Compound; Symmetry; Functional; Result
Pt₃Nb₁₂Ta; Pmmm, no. 47; r2SCAN; "average Bader volume of Ta 19.9 Å3; average Bader volume of Nb 15.8 Å3; average Bader volume of Pt 23.7 Å3"
CuPd₂Ca₃; Pnma, no. 62; r2SCAN; "average Bader volume of Ca 15.5 Å3; average Bader volume of Pd 36.7 Å3; average Bader volume of Cu 21.3 Å3"
HgCa₂Sb; Amm2, no. 38; r²SCAN+rVV10; "average Bader volume of Ca 15.4 Å3; average Bader volume of Hg 39.7 Å3; average Bader volume of Sb 44.7 Å3"
Ni₄MnCe; F4̄3m, no. 216; r2SCAN; "average Bader volume of Ce 17.5 Å3; average Bader volume of Mn 13.1 Å3; average Bader volume of Ni 13.0 Å3"
Zn₄Ag₂Pd₂Ba₃; P3̄m1, no. 164; r2SCAN; "average Bader volume of Ba 28.5 Å3; average Bader volume of Pd 30.4 Å3; average Bader volume of Ag 28.8 Å3; average Bader volume of Zn 21.8 Å3"
SrLaAgSeS2; Cmcm; r²SCAN+rVV10; "average Bader volume of Ag 20.0 Å3; average Bader volume of Sr 19.8 Å3; average Bader volume of La 20.9 Å3; average Bader volume of Se 31.5 Å3; average Bader volume of S 31.6 Å3"
V3CSb; Cmcm; r2SCAN; "average Bader volume of V 10.7 Å3; average Bader volume of C 11.5 Å3; average Bader volume of Sb 25.0 Å3"
AlNi₂Y₂; Cmmm, no. 65; r2SCAN; "average Bader volume of Y 15.9 Å3; average Bader volume of Ni 19.7 Å3; average Bader volume of Al 24.9 Å3"
Bi₂Pt₃; Ibam, no. 72; r2SCAN; "average Bader volume of Pt 20.5 Å3; average Bader volume of Bi 21.3 Å3"
SnPdRhLa; P3̄m1, no. 164; r2SCAN; "average Bader volume of La 21.6 Å3; average Bader volume of Rh 21.3 Å3; average Bader volume of Pd 21.5 Å3; average Bader volume of Sn 22.5 Å3"
HfCaCsF₇; Cmcm, no. 63; r2SCAN; "average Bader volume of Cs 34.8 Å3; average Bader volume of Ca 11.5 Å3; average Bader volume of Hf 9.4 Å3; average Bader volume of F 15.8 Å3"
Al₃Ba₅F₁₉; I4/m, no. 87; r2SCAN; "average Bader volume of Ba 23.5 Å3; average Bader volume of Al 3.0 Å3; average Bader volume of F 14.2 Å3"